{"formula": "Au2BaGeS2Se2", "sg": "P21212", "xc": "DFT-PBEsol", "volume [Å³/atom]": 25.5}
{"formula": "tetragonal VLaO4", "case": "Sr on the La site (Sr_La), 1 out of 6", "xc": "r²SCAN+rVV10", "net spin moment of the cell [μB]": 1, "largest spin moment on one atom [μB]": 0.070}
{"formula": "WMoS3Se", "case": "neutral Se vacancy in a sheet, 36-atom cell, from the pure elements", "xc": "PET-MAD-S 1.6 (machine-learned potential)", "defect formation energy [eV]": 2.54}
{"formula": "AlRh5Ti4", "sg": "P4/mmm", "case": "(101) face, 11.5 Å thin film", "xc": "hybrid DFT (HSE06)", "density of states within about 0.2 eV of the Fermi level [states/eV per atom]": 0.292}
{"formula": "CuNiYMg", "sg": "F-43m", "case": "(110) face, 4.6 Å thin film", "xc": "DFT-PBEsol", "computed band gap [eV]": 0.00}
{"formula": "TaPt", "sg": "P4/nmm", "case": "neutral Pt-on-Ta antisite, 32-atom cell", "xc": "r²SCAN+SOC", "density of states within about 0.4 eV of the Fermi level [states/eV per atom]": 0.559}
{"formula": "InNiY", "sg": "P31m", "case": "Ti on the Y site (Ti_Y), 1 out of 9", "xc": "hybrid DFT (HSE06)", "substitution energy [eV]": 1.18}
{"formula": "AgCuSr2Ba2Sb2", "sg": "P-4m2", "xc": "hybrid DFT (HSE06)", "computed band gap [eV]": 0.43}